Calculated properties

Crystal  Space group  System  Functional  Remark  Surface energy referenced to the bulk and molecular H2 [J m-2]
lonsdaleite germanium  -  (11-20)-oriented surface, 6.0 Å slab, dangling bonds saturated with H  DFT (LDA)  doubtful: it includes the strain energy of another functional's geometry  0.182
diamond cubic silicon  -  (001)-oriented surface, 9.5 Å slab, dangling bonds saturated with H  DFT (LDA)  doubtful: it includes the strain energy of another functional's geometry  0.339
SnSi5  I-4m2  (100) surface, 4.0 Å film, hydrogen-capped  DFT (PBEsol)  -  0.196
zinc-blende Si0.5Ge0.5  #216  (110)-oriented surface, 17.8 Å slab, dangling bonds saturated with H  SevenNet-l3i5 (machine-learned potential)  -  0.281